Calculated properties

beta-silicon nitride [P6_3/m], N self-interstitial, charge +2, spin 1/2, about Cs symmetry, nucleus: N with 3 Si at 1.67 to 1.74 Å, 2.57 Å from the atom with the most spin
functional: DFT-HSE06
smallest-magnitude principal value of the ¹⁴N hyperfine tensor: 6.36 MHz
principal component of A(¹⁴N) with the second-largest magnitude: 6.54 MHz
largest-magnitude principal component of the nitrogen-14 hyperfine interaction: 19.2 MHz
core contribution to A_iso(¹⁴N): -4.09 MHz